Computed values

[a hydrogen-like model (on r²SCAN+rVV10's band mass)] Cu2ZnGeTe3S [Cm, #8], sodium in an interstitial position (Na_{i}) (remark: a hydrogen-like estimate): defect's donor level, below the conduction-band bottom = 0.02 eV, defect's deepest level, from the nearer band edge = 0.02 eV
[r²SCAN+rVV10, against HSE06's band edges] Sb16Se21S3 [P-1], interstitial Ag: defect's donor level, below the conduction-band bottom = 0.43 eV, defect's acceptor level, above the valence-band top = 1.05 eV, defect's deepest level, from the nearer band edge = 0.43 eV
[a hydrogen-like model (on r²SCAN+rVV10's band mass)] Sb2AsS2 [C2/m, #12], copper in an interstitial position (Cu_{i}) (remark: a hydrogen-like estimate): defect's donor level, below the conduction-band bottom = 0.00 eV, defect's deepest level, from the nearer band edge = 0.00 eV
[r²SCAN, against HSE06's band edges] Mg2SnGeN4 [Pmn2_1, #31], oxygen in an interstitial position (O_{i}): defect's donor level, below the conduction-band bottom = 1.55 eV, defect's acceptor level, above the valence-band top = 2.32 eV, defect's deepest level, from the nearer band edge = 1.18 eV
[r²SCAN, against HSE06's band edges] Pb8Zr5Ti3O24 [Pm, #6], lithium at the lead position (Li_{Pb}): defect's donor level, below the conduction-band bottom = 3.37 eV, defect's acceptor level, above the valence-band top = 0.25 eV, defect's deepest level, from the nearer band edge = 0.25 eV
[a hydrogen-like model (on r²SCAN's band mass)] Ca2MgO3 [P-3m1], interstitial Be (remark: a hydrogen-like estimate): defect's donor level, below the conduction-band bottom = 0.05 eV, defect's deepest level, from the nearer band edge = 0.20 eV
[r²SCAN, against HSE06's band edges] fergusonite LuNbO4 [C2/c], Mn on Lu's site: defect's donor level, below the conduction-band bottom = 3.47 eV, defect's acceptor level, above the valence-band top = 2.21 eV, defect's deepest level, from the nearer band edge = 2.21 eV, peak of the defect's emission = 1.70 eV, defect's classical barrier to capture = 0.55 eV
[r²SCAN+rVV10, against HSE06's band edges] bismuth telluride (Bi2Te3) [C2/m, #12], fluorine in an interstitial position (F_{i}): defect's donor level, below the conduction-band bottom = 0.25 eV, defect's acceptor level, above the valence-band top = 0.29 eV, defect's deepest level, from the nearer band edge = 0.25 eV
[r²SCAN, against HSE06's band edges] TbCuW2O8 [P-1], interstitial Cl (remark: 4f levels left out): defect's donor level, below the conduction-band bottom = 1.90 eV, defect's acceptor level, above the valence-band top = 1.30 eV, defect's deepest level, from the nearer band edge = 1.30 eV
[r²SCAN, against HSE06's band edges] Bi7Ta3O18 [P1, #1], chlorine in an interstitial position (Cl_{i}): defect's donor level, below the conduction-band bottom = 2.68 eV, defect's acceptor level, above the valence-band top = 0.98 eV, defect's deepest level, from the nearer band edge = 0.98 eV
[r²SCAN, against HSE06's band edges] indium monosulfide (InS) [Pnnm, #58], titanium at the indium position (Ti_{In}): defect's donor level, below the conduction-band bottom = 1.01 eV, defect's acceptor level, above the valence-band top = 1.83 eV, defect's deepest level, from the nearer band edge = 1.01 eV
[r²SCAN+rVV10, against HSE06's band edges] MgHgSeS [R3m, #160], nitrogen in an interstitial position (N_{i}): defect's donor level, below the conduction-band bottom = 1.09 eV, defect's acceptor level, above the valence-band top = 1.08 eV, defect's deepest level, from the nearer band edge = 0.16 eV
[r²SCAN+rVV10, against HSE06's band edges] In2Te5(I) [Cc], interstitial Ga: defect's donor level, below the conduction-band bottom = 0.63 eV, defect's acceptor level, above the valence-band top = 0.92 eV, defect's deepest level, from the nearer band edge = 0.63 eV
[r²SCAN, against HSE06's band edges] Al4GeO8 [C2/m], interstitial Na: defect's donor level, below the conduction-band bottom = 1.07 eV, defect's deepest level, from the nearer band edge = 1.07 eV
[r²SCAN, against HSE06's band edges] Ba7Sr5Mo4N16 [P2_1, #4], technetium at the molybdenum position (Tc_{Mo}): defect's donor level, below the conduction-band bottom = 0.74 eV, defect's deepest level, from the nearer band edge = 0.74 eV
[r²SCAN, against HSE06's band edges] barium metasilicate (BaSiO3) [P2_12_12_1, #19], aluminum at the silicon position (Al_{Si}): defect's donor level, below the conduction-band bottom = 5.58 eV
[r²SCAN, against HSE06's band edges] chalcopyrite magnesium germanium phosphide, vanadium at the germanium position: defect's donor level, below the conduction-band bottom = 1.71 eV, defect's acceptor level, above the valence-band top = 1.17 eV, defect's deepest level, from the nearer band edge = 0.94 eV, peak of the defect's emission = 1.01 eV, defect's classical barrier to capture = 1.67 eV
[r²SCAN, against HSE06's band edges] scheelite-type yttrium orthovanadate [I4_1/a, #88], niobium at the vanadium position (Nb_{V}): defect's donor level, below the conduction-band bottom = 3.98 eV, defect's deepest level, from the nearer band edge = 0.42 eV
[r²SCAN, against HSE06's band edges] Ba3SrTi4O12 [I4mm, #107], aluminum at the titanium position (Al_{Ti}): defect's donor level, below the conduction-band bottom = 2.77 eV, defect's deepest level, from the nearer band edge = 0.56 eV, defect's acceptor level, above the valence-band top = 0.56 eV
[r²SCAN, against HSE06's band edges] Ga4SiO8 [C2/m, #12], magnesium in an interstitial position (Mg_{i}): defect's donor level, below the conduction-band bottom = 0.90 eV, defect's deepest level, from the nearer band edge = 0.90 eV
[r²SCAN, against HSE06's band edges] Cu3In2GaSe6 [C2], Pt on Cu's site: defect's donor level, below the conduction-band bottom = 0.52 eV, defect's deepest level, from the nearer band edge = 0.43 eV, peak of the defect's emission = 0.29 eV, defect's classical barrier to capture = 0.09 eV
[r²SCAN, against HSE06's band edges] Ag3Cu3P2S8 [P1, #1], tungsten at the silver position (W_{Ag}): defect's donor level, below the conduction-band bottom = 1.30 eV, defect's acceptor level, above the valence-band top = 1.03 eV, defect's deepest level, from the nearer band edge = 1.03 eV
[r²SCAN+rVV10, against HSE06's band edges] CdZn2Se3 [Cc, #9], thallium at the zinc position (Tl_{Zn}): defect's donor level, below the conduction-band bottom = 0.59 eV, defect's deepest level, from the nearer band edge = 0.59 eV, peak of the defect's emission = 1.02 eV, defect's classical barrier to capture = 0.57 eV
[r²SCAN+rVV10, against HSE06's band edges] β-germanium disulfide [P2_1/c, #14], vanadium at the germanium position: defect's donor level, below the conduction-band bottom = 2.58 eV, defect's acceptor level, above the valence-band top = 2.14 eV, defect's deepest level, from the nearer band edge = 1.33 eV
[r²SCAN, against HSE06's band edges] Li4TaNb3O12 [R3, #146], zirconium at the niobium position (Zr_{Nb}): defect's donor level, below the conduction-band bottom = 4.00 eV, defect's deepest level, from the nearer band edge = 1.04 eV, defect's acceptor level, above the valence-band top = 1.04 eV, defect's classical barrier to capture = 1.33 eV, peak energy of the acceptor's emission = 2.70 eV
[r²SCAN, against HSE06's band edges] Cu2HgSiTeS3 [Cm, #8], sodium in an interstitial position (Na_{i}): defect's donor level, below the conduction-band bottom = 0.04 eV, defect's acceptor level, above the valence-band top = 1.16 eV, defect's deepest level, from the nearer band edge = 0.04 eV
[r²SCAN, against HSE06's band edges] LaY3O6 [Ia-3, #206], silver in an interstitial position (Ag_{i}): defect's donor level, below the conduction-band bottom = 1.14 eV, defect's deepest level, from the nearer band edge = 1.36 eV
[r²SCAN+rVV10, against HSE06's band edges] Ag2HgSnS4 [Pmn21], interstitial Cl: defect's donor level, below the conduction-band bottom = 0.38 eV, defect's acceptor level, above the valence-band top = 0.66 eV, defect's deepest level, from the nearer band edge = 0.38 eV
[r²SCAN, against HSE06's band edges] MgCdGe2P4 [I-4, #82], chromium at the germanium position (Cr_{Ge}): defect's donor level, below the conduction-band bottom = 2.04 eV, defect's acceptor level, above the valence-band top = 1.28 eV, defect's deepest level, from the nearer band edge = 0.90 eV
[r²SCAN, against HSE06's band edges] Ga4TiO8 [C2/m, #12], sodium in an interstitial position (Na_{i}): defect's donor level, below the conduction-band bottom = 0.72 eV, defect's deepest level, from the nearer band edge = 0.72 eV
[r²SCAN, against HSE06's band edges] Cd3BeO4 [Pmn21], Li on Be's site: defect's donor level, below the conduction-band bottom = 1.43 eV, defect's acceptor level, above the valence-band top = 0.60 eV, defect's deepest level, from the nearer band edge = 0.60 eV
[a hydrogen-like model (on r²SCAN's band mass)] Cu2HgSnSe3S [Cm, #8], hydrogen in an interstitial position (H_{i}) (remark: a hydrogen-like estimate): defect's donor level, below the conduction-band bottom = 0.01 eV, defect's deepest level, from the nearer band edge = 0.01 eV